First-principles data

near-interface H_i at the InP(001)/pseudomorphic In0.5Ga0.5As interface, 8.9 Å into the In0.5Ga0.5As from interface 1, bonded to 1 As at charge +1, bonded to 1 Ga at charge -1 | DFT-r2SCAN (remark: one site in one model; shallow levels aren't counted) | defect charge q stable over the whole In0.5Ga0.5As bandgap 1 e
interstitial O near the interface of Al2O3 on cation-terminated In0.5Ga0.5As(001), 5.8 Å into the amorphous Al2O3 from interface 1, the upper cation-terminated (001) face of In0.5Ga0.5As against Al2O3, bonded to 2 Al + 1 O at charge 0, bonded to 3 Al at charge -2 | TASK (remark: one site in one model; shallow levels aren't counted; includes a wider rearrangement of the stack) | defect charge q stable over the whole In0.5Ga0.5As bandgap -2 e